Simulation summary

Sr2YGaCr2O7 in Ima2 / r²SCAN+SOC / magnetic anisotropy constant: 0.38 MJ/m³ / magnetic anisotropy energy: 0.21 meV per magnetic atom
MnRuIrSi in F-43m / DFT (r2SCAN) / electrons per atom (filled shells, Mn 3d): 5.6 / band centre from the Fermi level (filled shells, Mn 3d): -3.03 eV / electrons per atom (filled shells, Ru 4d): 7.6 / band centre from the Fermi level (filled shells, Ru 4d): -3.00 eV / electrons per atom (filled shells, Ir 5d): 8.1 / band centre from the Fermi level (filled shells, Ir 5d): -3.86 eV
AlSc3C3 in Pmma / DFT (r2SCAN) / unscreened plasma energy of free electrons: 3.45 eV / least unscreened plasma energy over polarisations: 2.52 eV / lowest plasmon: 11.98 eV / sunlight absorbed by an opaque piece: 52 % / daylight through a 10 nm film: 41 % / width of hyperbolic range: 0.00 eV
GaPtFeO6 in P-31c / r²SCAN+U / gap slope with pressure: -2.5 meV/GPa / theoretical gap slope with log volume: 0.45 eV / theoretical least direct gap slope with log volume: 1.20 eV / log moment slope with log volume: 0.52 / hydrostatic bulk modulus: 178 GPa